Calculated properties

We ran r2SCAN on the (20-23) facet of hcp V (remark: perhaps lowered by a distortion) and found that its surface energy is 1.66 J/m². Experiment gives V (bcc, Im-3m) a mean surface energy of 2.5 J/m².

We ran r2SCAN on the (10-2) surface of Zr6Co2N (space group P21/c) (no spin) and found that its surface energy is 1.92 J/m².

We ran r2SCAN+rVV10 on the (10-10) facet of Mg3In2Se6 (space group R3) and found that its surface energy is 0.58 J/m².

When the (110) facet of MgZnO2 (space group I-42d) is calculated with r2SCAN, the surface energy is 1.34 J/m².

We ran r2SCAN on the (111) facet of V5Si3 (space group I4/mcm) and found that its surface energy is 2.59 J/m².

We ran r2SCAN on the (130) facet of SrY2F8 (space group C2/m) and found that its surface energy is 0.64 J/m².

When the (210) facet of PbPo (space group Fm-3m) is calculated with r2SCAN, the surface energy is 0.26 J/m².

We ran r2SCAN+rVV10 on the (0001) facet of NaSn4Se8 (space group R-3m) and found that its surface energy is 0.21 J/m².

We ran r2SCAN+rVV10 on the (11-20) surface of La3ZrSb5 (space group P63/mcm) and found that its surface energy is 0.90 J/m².

We ran r2SCAN on the (011) surface of Sc2Co2Al (space group Immm) and found that its surface energy is 1.83 J/m².

When the (10-11) facet of Ru2B3 (space group P63/mmc) is calculated with r2SCAN, the surface energy is 2.93 J/m².

When the (041) facet of W2SiB2 (space group Cmmm) is calculated with r2SCAN, the surface energy is 1.62 J/m².

We ran r2SCAN+U on the (10-14) facet of Mg2MnWO6 (space group R3) and found that its surface energy is 1.12 J/m².

We ran r2SCAN+rVV10 on the (021) facet of CaSn2Sb2 (space group Cmcm) and found that its surface energy is 0.50 J/m².

When the (11-20) surface of CuPt-ordered Ga2AsP (space group R3m) is calculated with r2SCAN, the surface energy is 0.79 J/m².

When the (210) facet of ScRuB2 (space group Pnma) is calculated with r2SCAN, the surface energy is 2.45 J/m².

We ran r2SCAN on the (210) facet of GaAl3As4 (space group P-43m) and found that its surface energy is 1.01 J/m².

We ran r2SCAN+rVV10 on the (102) facet of MgBeSn2P4 (space group I-4) and found that its surface energy is 1.02 J/m².

When the (11-20) facet of Ca2RuGa3 (space group P63/mmc) is calculated with r2SCAN, the surface energy is 1.00 J/m².

When the (10-17) facet of Ti4V3 (space group R-3m) is calculated with r2SCAN, the surface energy is 2.03 J/m².

We ran r2SCAN+rVV10 on the (10-11) facet of trechmannite (AgAsS2) and found that its surface energy is 0.33 J/m².

We ran r2SCAN+rVV10 on the (11-22) surface of NaZn4Sb3 (space group P63/mmc) and found that its surface energy is 0.53 J/m².

We ran PBEsol on the (10-10) surface of Ti3MoGa2 (space group P-3m1) and found that its surface energy is 2.39 J/m².

We ran r2SCAN on the (110) facet of HfRh3B (space group Pm-3m) and found that its surface energy is 2.35 J/m².